L12 Al₃Ti (Pm3̄m) by hybrid DFT (HSE06) -> atomic volume 15 Å³/atom